Q: What does PET-MAD-S 1.6 (machine-learned potential) give for InBNSb (P3m1) (+1.2% biaxial strain in the (0001) plane)?
A: The lowest q = 0 optical phonon frequency ν_opt (minus sign if imaginary) is 72.30 cm⁻¹.

Q: What does PET-OMat-S (machine-learned potential) give for Mn₃Co₃Ga₂N₂ (Pmmm)?
A: The lowest q = 0 optical phonon frequency ν_opt (minus sign if imaginary) is 75.48 cm⁻¹.

Task: estimate the DFT (PBEsol) result for a sheet of AlN.
Answer: lowest q = 0 optical phonon frequency ν_opt (minus sign if imaginary) 407.5 cm⁻¹

Task: estimate the MACE-MPA-0 (machine-learned potential) result for HfSi₃C₄ (P3m1).
Answer: lowest q = 0 optical phonon frequency ν_opt (minus sign if imaginary) 66.62 cm⁻¹

Q: What does DFT (PBE) give for ordered Hg₀.₅Zn₀.₅Te (P4̄m2)?
A: The lowest q = 0 optical phonon frequency ν_opt (minus sign if imaginary) is 29.65 cm⁻¹.

Task: estimate the DFT (PBEsol) result for Y₂SSe₂ (P6̄m2) ((0001) plane strained biaxially by +2%).
Answer: lowest q = 0 optical phonon frequency ν_opt (minus sign if imaginary) 41.68 cm⁻¹ and average ε∞ 6.364

Task: estimate the PET-MAD-S 1.6 (machine-learned potential) result for Ba2Cu2CS (P-6m2).
Answer: lowest q = 0 optical phonon frequency ν_opt (minus sign if imaginary) 66.87 cm⁻¹

Task: estimate the MACE-MPA-0 (machine-learned potential) result for ordered GeSe₀.₇₅S₀.₂₅ (Pm3̄m).
Answer: lowest q = 0 optical phonon frequency ν_opt (minus sign if imaginary) -127.0 cm⁻¹

Q: What does PET-MAD-S 1.6 (machine-learned potential) give for AlZn (P6̄m2)?
A: The lowest q = 0 optical phonon frequency ν_opt (minus sign if imaginary) is 90.01 cm⁻¹.

Task: estimate the PET-OMat-S+D3(BJ) (machine-learned potential) result for ZnSiN₂ (R3m).
Answer: lowest q = 0 optical phonon frequency ν_opt (minus sign if imaginary) 171.6 cm⁻¹

Q: What does PET-OMat-S (machine-learned potential) give for Sc₂InGa₂N₅ (R3̄m)?
A: The lowest q = 0 optical phonon frequency ν_opt (minus sign if imaginary) is -138.3 cm⁻¹.

Q: What does DFT (PBE) give for CaLiAs (P6̄2m)?
A: The lowest q = 0 optical phonon frequency ν_opt (minus sign if imaginary) is 116.5 cm⁻¹.

Task: estimate the DFT (PBE) result for ordered Cd₀.₅Zn₀.₅Te (P3m1) ([112̄0] axis strained uniaxially by -3%).
Answer: lowest q = 0 optical phonon frequency ν_opt (minus sign if imaginary) 30.57 cm⁻¹

Task: estimate the PET-OMAD-S (machine-learned potential) result for ordered Zr₀.₅Hf₀.₅C (R3̄m) (with the lattice vectors of ZrTaC₂).
Answer: lowest q = 0 optical phonon frequency ν_opt (minus sign if imaginary) 173.6 cm⁻¹

Q: What does DFT (PBEsol) give for AgCuAl (P3m1) (under an applied pressure of 9 GPa)?
A: The lowest q = 0 optical phonon frequency ν_opt (minus sign if imaginary) is 93.65 cm⁻¹.

Task: estimate the DFT (PBE) result for MgZn2Se3 (P3m1).
Answer: lowest q = 0 optical phonon frequency ν_opt (minus sign if imaginary) 46.33 cm⁻¹ and average ε∞ 6.362

Task: estimate the DFT (PBEsol) result for ordered Sn₀.₂₅Si₀.₇₅O₂ (C2/m).
Answer: lowest q = 0 optical phonon frequency ν_opt (minus sign if imaginary) 173.1 cm⁻¹, average ε∞ 3.753 and directionally averaged long-wavelength refractive index 1.937

Task: estimate the vdW-DF result for RuNi2Pb (Fm-3m).
Answer: lowest q = 0 optical phonon frequency ν_opt (minus sign if imaginary) 103.9 cm⁻¹

Q: What does DFT (PBEsol) give for ordered AlAs₀.₄Sb₀.₆ (I4̄m2)?
A: The lowest q = 0 optical phonon frequency ν_opt (minus sign if imaginary) is 52.70 cm⁻¹.

Task: estimate the MACE-MPA-0 (machine-learned potential) result for AlB2-type MgB₂ (P6/mmm).
Answer: lowest q = 0 optical phonon frequency ν_opt (minus sign if imaginary) 327.8 cm⁻¹

Q: What does r2SCAN meta-GGA give for hcp Cd (P63/mmc) (remark: doubtful: it relaxed to a cell whose proportions differ from the given one's by over 8%)?
A: The lowest q = 0 optical phonon frequency ν_opt (minus sign if imaginary) is 35.37 cm⁻¹.

Q: What does PET-MAD-S 1.6 (machine-learned potential) give for TlPbI3 (Pm-3m) (at 2 GPa)?
A: The lowest q = 0 optical phonon frequency ν_opt (minus sign if imaginary) is -41.76 cm⁻¹.

Q: What does DFT (PBEsol) give for low quartz (SiO₂) (under uniaxial strain of +2% in the [0001] direction, other dimensions fixed)?
A: The lowest q = 0 optical phonon frequency ν_opt (minus sign if imaginary) is 113.1 cm⁻¹ and the average ε∞ is 2.456.
As measured, unstrained SiO2 (α-quartz, P3121) has an electronic permittivity of 2.4.

Task: estimate the DFT (PBEsol) result for Nb₃VC₄ (Pm3̄m).
Answer: lowest q = 0 optical phonon frequency ν_opt (minus sign if imaginary) 202.3 cm⁻¹